First-principles data

compound, case, functional, remark, result
clean TiN(100), "surface Ti atom (bonded to 5 N, and to Cl of the adsorbate; 0.1 Å above the adsorbate-free surface's top heavy atom) beside the adsorbed product of the step BCl3 → BCl2* + Cl*, coverage 0.86 × 10¹⁴ cm⁻²", RPBE ΔSCF on r2SCAN+rVV10 geometries, "its lab check passed, but had no case like this; the product may have lower forms", Ti 2p3/2 binding energy shift relative to the substrate peak 0.45 eV
pristine anatase TiO2(101), "surface Ti atom (bonded to 5 O, and to Cl of the adsorbate; 0.8 Å below the adsorbate-free surface's top heavy atom; one of 2 alike) beside intact adsorbed MoOCl4, coverage 0.86 × 10¹⁴ cm⁻²", r2SCAN ΔSCF on r2SCAN+rVV10 geometries, "its lab check passed, but had no case like this; partly dissociated, with a bond stretched by over 18%; at best metastable, as a reacted form is lower; less sure for a transition metal in a compound", "Ti 2p3/2 binding energy shift relative to the substrate peak -0.13 eV; Ti 2p3/2 core-level shift excluding final-state screening, relative to the same line of the substrate -0.23 eV; screening component of the substrate-referenced titanium 2p3/2 binding-energy shift 0.10 eV"